First-principles data

* Sn₅O₆ (P2₁/c, no. 14): r2SCAN+rVV10 single-crystal elastic constant C44 55.7 GPa, single-crystal elastic constant C55 22.1 GPa, single-crystal elastic constant C66 32.2 GPa, single-crystal elastic constant C15 -4.9 GPa, single-crystal elastic constant C25 -13.9 GPa, single-crystal elastic constant C35 7.0 GPa
* Nb₂Ru₃Ga (P4/mmm, no. 123): DFT (r2SCAN) average interband dielectric loss factor ε″ over the 800–2500 nm band 29